{"compound": "slab model of the monoclinic ZrO2 (110) surface (P21/c, free-standing, 12 cation layers)", "system": "bare", "method": "one-shot HSE06 on r2SCAN+rVV10 orbitals and geometries", "remark": "not checked against measurements; the k-mesh can miss a band edge", "depth of the bulk conduction band minimum below the mean vacuum level of the two faces [eV]": 1.53}
{"compound": "a free-standing (111) film of 5 cation layers cut from polar orthorhombic (Pca21) Hf0.5Zr0.5O2", "system": "polar axis c, Hf and Zr in alternate planes, 1×2 cell, with 3 × (OH⁻ added on the positive face and H⁺ added on the negative face) per 91 Å² cell", "method": "one-shot HSE06 on r2SCAN+rVV10 orbitals and geometries", "remark": "not checked against measurements; sensitive to the arrangement of H; the k-mesh can miss a band edge", "electron affinity χ of the positively poled surface, referenced to the bulk conduction band minimum [eV]": 1.57, "bulk-referenced electron affinity (negative polarization face) [eV]": 0.78}